Calculated properties

Compound	Space group	Method	Result
AuNbS₂	P6̄m2	r2SCAN	absorption of a small sphere in water (400 to 700 nm) 8.8 μm²/μm³; absorption of a small sphere in water (700 to 1350 nm) 1.7 μm²/μm³
Sc₄AuGeO	Cmcm	r2SCAN	field gradient Vzz (Ge) -4.36 ×10²¹ V/m²; field gradient's asymmetry (Ge) 0.08; quadrupole coupling size (Ge) 20.6 MHz; highest NQR line (Ge) 3.44 MHz; field gradient Vzz (O) 3.43 ×10²¹ V/m²; field gradient's asymmetry (O) 0.01
Rh₆SiB₃	P2₁/m	r2SCAN	interband ε2 (0.5 eV) 94; interband ε2 (0.75 eV) 64; interband ε2 (1 eV) 42; interband ε2 (1.25 eV) 31; interband ε2 (1.5 eV) 22; interband ε2 (2 eV) 15
Na₃U₃NpN₈	R3̄m	r2SCAN	formation energy -1.22 eV per atom
HfNb2Al	P21/m	r2SCAN	quadrupole coupling size (Al) 7.73 MHz; highest NQR line (Al) 2.31 MHz
BaSrCuAl	R3m	r2SCAN+rVV10	absorption of a small sphere in water (400 to 700 nm) 53 μm²/μm³; absorption of a small sphere in water (700 to 1350 nm) 5.8 μm²/μm³
CaPt₈P₂	C2/m	r2SCAN	mean Bader charge (Ca) 1.48 e; mean Bader charge (Pt) -0.28 e; mean Bader charge (P) 0.39 e
Sc₆GeTe₂	Pnma	r2SCAN	volume 23.0 Å³ per atom
C₂₀H₂₄N₈O₆S₆	P1̄	HSE06	theoretical band gap 0.84 eV
Ca₂CuTcO₆	P2₁/c	r2SCAN+U	site moments (Cu) 0.62 μB; site moments (Tc) -0.46 μB
Pt12AgIn3	P4/mmm	r2SCAN	mean Bader basin volume (Pt) 17.1 Å³; mean Bader basin volume (Ag) 13.5 Å³; mean Bader basin volume (In) 12.7 Å³
CuAuIn2Se4	I-42m	r2SCAN+rVV10	quadrupole coupling size (In) 22.4 MHz; highest NQR line (In) 3.74 MHz; field gradient Vzz (Se) -13.0 ×10²¹ V/m²; field gradient's asymmetry (Se) 0.64
Zr₂AgAl	Pmmm	r2SCAN	states at the Fermi level 0.78 per eV per atom
Mg3ZnO4	P4/mmm	r2SCAN	hole mass (in the ab plane) 0.58 m_e
LaNi4P2	P42/mnm	r2SCAN	states at the Fermi level per eV per atom of its element (La 5d) 0.51; states at the Fermi level per eV per atom of its element (La 4f) 0.079; states at the Fermi level per eV per atom of its element (Ni 3d) 1.03; states at the Fermi level per eV per atom of its element (P 3p) 0.51
Ca₅TiN₄F₂	Amm2	HSE06	theoretical least direct gap 2.86 eV; theoretical band gap with spin-orbit coupling 2.86 eV